Calculated properties

[RPBE//rev-vdW-DF2] N loss from TaNCl3* to give TaCl3* and N* on N-terminated ε-TaN(10-11) (remark: this method puts whole depositions too far uphill): energy of reaction with all species adsorbed separately = 0.93 eV
[optB88-vdW//rev-vdW-DF2] elementary step CH3C(C)CHC(CH)CH3* + O* → CH3C(C)CHC(C)CH3* + OH* on Ru(0001) (remark: not checked against measurements): energy of reaction with all species adsorbed separately = 0.31 eV